amorphous oxide with a metal composition of In:Ga:Zn = 1:2:1, O atom (bonded to 2 Ga and 1 Zn at 1.82 to 2.00 Å), defect-free, melt-quenched sample 2 / DFT (r2SCAN) (remark: such values missed their lab check; a learned potential made the glass) / nuclear quadrupole coupling constant C_Q of ¹⁷O -4.05 MHz / η (EFG) 0.84
reduced-density amorphous InGaZnO₄ (ρ = 5.24 g cm⁻³), O atom (bonded to 1 In and 2 Ga; 3.70 Å from the defect) at an O vacancy (charge +2; the missing O was bonded to 2 In and 1 Zn; nearest metals In at 2.0 Å, In at 2.1 Å, Zn at 2.3 Å, Ga at 3.1 Å and Zn at 3.2 Å) / LAK on r2SCAN geometries (remark: such values missed their lab check; a learned potential made the glass; includes a lasting rearrangement of the glass) / nuclear quadrupole coupling constant C_Q of ¹⁷O 3.18 MHz
amorphous oxide with a metal composition of In:Ga:Zn = 5:1:3, O atom (bonded to 2 In and 1 Ga; to 3 In and 1 Ga without the defect; 3.63 Å from the defect) at interstitial H (charge -1; as a hydroxyl; nearest metals Zn at 2.6 Å, In at 2.8 Å, In at 2.9 Å, In at 3.1 Å and In at 3.1 Å) / LAK on r2SCAN geometries (remark: such values missed their lab check; a learned potential made the glass; metals trap two of the electrons, and in HSE06 such forms are almost never as stable as charge +1; includes a lasting rearrangement of the glass) / nuclear quadrupole coupling constant C_Q of ¹⁷O -4.45 MHz
amorphous In-Ga-Zn oxide (In:Ga:Zn = 2:1:1), O atom (neighbours Ga at 1.90 Å (which has 5 O), In at 2.05 Å (4 O), In at 2.20 Å (5 O), In at 2.38 Å (7 O); 2.59 Å from the defect) at an O vacancy holding one H (charge +1; as H on metal; the missing O was bonded to 3 In and 1 Zn; nearest metals Zn at 1.9 Å, In at 2.2 Å, In at 2.4 Å, In at 2.6 Å and In at 3.5 Å) / HSE06 on r2SCAN geometries (remark: such values missed their lab check; a learned potential made the glass) / nuclear quadrupole coupling constant C_Q of ¹⁷O 3.23 MHz / η (EFG) 0.42
amorphous oxide with a metal composition of In:Ga:Zn = 3:1:2, O atom (bonded to 2 In and 1 Zn; 3.02 Å from the defect) at an O vacancy holding one H (charge +1; as H on metal; the missing O was bonded to 1 In, 1 Ga and 2 Zn; nearest metals Zn at 2.0 Å, Zn at 2.0 Å, In at 2.5 Å, Ga at 2.9 Å and Ga at 3.2 Å) / LAK on r2SCAN geometries (remark: such values missed their lab check; a learned potential made the glass) / nuclear quadrupole coupling constant C_Q of ¹⁷O 3.96 MHz
amorphous oxide with a metal composition of In:Ga:Zn = 2:3:1, O atom (bonded to 1 In, 1 Ga and 1 Zn at 1.80 to 2.15 Å), defect-free, melt-quenched sample 1 / r2SCAN with semicore states (remark: such values missed their lab check; a learned potential made the glass) / nuclear quadrupole coupling constant C_Q of ¹⁷O 3.81 MHz
a-Ga-Zn-O (cation ratio Ga:Zn = 1:1), O atom (bonded to 2 Ga and 1 Zn; 2.68 Å from the defect) at interstitial H (charge +1; as a hydroxyl; nearest metals Zn at 2.4 Å, Zn at 2.4 Å, Zn at 2.5 Å, Ga at 2.6 Å and Ga at 2.7 Å) / DFT (r2SCAN) (remark: such values missed their lab check; a learned potential made the glass; includes a lasting rearrangement of the glass) / nuclear quadrupole coupling constant C_Q of ¹⁷O 4.63 MHz / η (EFG) 0.64
a-Ga-Zn-O (cation ratio Ga:Zn = 5:1), O atom (bonded to 2 Ga and 1 Zn at 1.85 to 2.01 Å), defect-free, melt-quenched sample 2 / HSE06 on r2SCAN geometries (remark: such values missed their lab check; a learned potential made the glass) / nuclear quadrupole coupling constant C_Q of ¹⁷O 5.59 MHz
amorphous In-Zn oxide (In:Zn = 1:3), O atom (bonded to 2 In and 2 Zn; 2.75 Å from the defect) at an O vacancy (charge +2; the missing O was bonded to 2 In and 1 Zn; nearest metals In at 2.3 Å, Zn at 2.3 Å, In at 2.7 Å, Zn at 2.8 Å and Zn at 2.9 Å) / LAK on r2SCAN geometries (remark: such values missed their lab check; a learned potential made the glass) / nuclear quadrupole coupling constant C_Q of ¹⁷O -1.72 MHz
amorphous oxide with a metal composition of In:Ga:Zn = 2:2:1, O atom (bonded to 2 In and 1 Ga; 3.72 Å from the defect) at interstitial H (charge -1; as a hydroxyl; nearest metals In at 2.6 Å, In at 2.6 Å, In at 2.7 Å, Ga at 2.8 Å and In at 2.8 Å) / DFT (r2SCAN) (remark: such values missed their lab check; a learned potential made the glass; it may ionize in a larger cell; metals trap two of the electrons, and in HSE06 such forms are almost never as stable as charge +1) / nuclear quadrupole coupling constant C_Q of ¹⁷O 4.24 MHz / η (EFG) 0.20
amorphous Ga2O3, O atom (bonded to 3 Ga at 1.85 to 1.92 Å), defect-free, quenched sample 1 / DFT (r2SCAN) (remark: such values missed their lab check; a learned potential made the glass) / nuclear quadrupole coupling constant C_Q of ¹⁷O 5.00 MHz / η (EFG) 0.59
a-In-Ga-O (cation ratio In:Ga = 3:1), O atom (bonded to 3 In at 2.05 to 2.13 Å), defect-free, melt-quenched sample 3 / r2SCAN with semicore states (remark: such values missed their lab check; a learned potential made the glass) / nuclear quadrupole coupling constant C_Q of ¹⁷O 5.57 MHz
a-Ga-Zn-O (cation ratio Ga:Zn = 1:5), O atom (bonded to 4 Zn; 3.16 Å from the defect) at an O vacancy holding two H (charge 0; as two H on metals; the missing O was bonded to 4 Zn; nearest metals Zn at 1.7 Å, Zn at 1.8 Å, Zn at 2.8 Å, Zn at 2.9 Å and Zn at 3.7 Å) / LAK on r2SCAN geometries (remark: such values missed their lab check; a learned potential made the glass) / nuclear quadrupole coupling constant C_Q of ¹⁷O -2.64 MHz
amorphous oxide with a metal composition of In:Ga:Zn = 3:1:1, O atom (bonded to 2 In and 2 Ga at 1.93 to 2.30 Å), defect-free, melt-quenched sample 3 / r2SCAN with semicore states (remark: such values missed their lab check; a learned potential made the glass) / nuclear quadrupole coupling constant C_Q of ¹⁷O -2.13 MHz
a-In-Ga-O (cation ratio In:Ga = 1:1), O atom (bonded to 2 In and 2 Ga; 3.39 Å from the defect) at an O vacancy holding one H (charge -1; as H on metal; the missing O was bonded to 1 In and 2 Ga; nearest metals In at 1.5 Å, Ga at 1.7 Å, Ga at 2.7 Å, Ga at 3.5 Å and In at 3.7 Å) / HSE06 on r2SCAN geometries (remark: such values missed their lab check; a learned potential made the glass; metals trap two of the electrons, and in HSE06 such forms are almost never as stable as charge +1) / nuclear quadrupole coupling constant C_Q of ¹⁷O 3.50 MHz
a-In-Zn-O (cation ratio In:Zn = 2:1), O atom (bonded to 2 In and 2 Zn; 3.78 Å from the defect) at interstitial H (charge -1; as a hydroxyl; nearest metals Zn at 2.2 Å, In at 2.6 Å, Zn at 2.9 Å, In at 3.1 Å and In at 3.1 Å) / LAK on r2SCAN geometries (remark: such values missed their lab check; a learned potential made the glass; the structure isn't a minimum in HSE06; it may ionize in a larger cell; metals trap two of the electrons, and in HSE06 such forms are almost never as stable as charge +1; includes a lasting rearrangement of the glass) / nuclear quadrupole coupling constant C_Q of ¹⁷O -2.98 MHz